| compound | space group | system | method | remark | result |
|---|---|---|---|---|---|
| Mg4PdGa3 | Pmm2 | (110) surface | r2SCAN | perhaps lowered by a distortion | surface energy 0.77 J/m2 |
| Ba2LaO3 | No. 71 | Cl_i defect | r2SCAN | - | change of the cell's net moment with one Cl atom added 0.00 μB |
| SrRhCu | No. 74 | - | r2SCAN | - | density 7.60 g/cm³; energy above competing phases 15 meV/atom; cohesive energy 3.91 eV/atom; states at Fermi level 0.63 per eV per atom |
| TiPd5Si | No. 123 | - | r2SCAN | - | bulk modulus 190 GPa |
| SiAs4Se8 | No. 1 | - | r2SCAN+rVV10 | - | net magnetic moment 0.00 μB/atom |
| Ba3Mo2O9 | Cm | - | HSE06 | - | calculated band gap 3.79 eV |
| Ni3Sn(0001) surface | No. 194 | spin-paired calculation | r2SCAN | - | surface energy 1.55 J/m2 |
| tetragonal MnV2O4(001) surface | No. 141 | - | r2SCAN | - | surface energy 1.41 J/m2 |
| Ba2Ga3Ge(110) surface | No. 69 | - | r2SCAN+rVV10 | - | surface energy 0.91 J/m2 |
| La3Pd6Ga2 | No. 229 | - | r2SCAN | - | bulk modulus 78 GPa |
| L12 Ni3Si | - | Be_i defect | r2SCAN | with a doubt in its output | binding energy of one added Be atom -2.51 eV |
| ordered SnSe0.5S0.5 | No. 31 | - | HSE06 | - | calculated least direct gap 1.40 eV; calculated band gap with spin-orbit coupling 1.01 eV |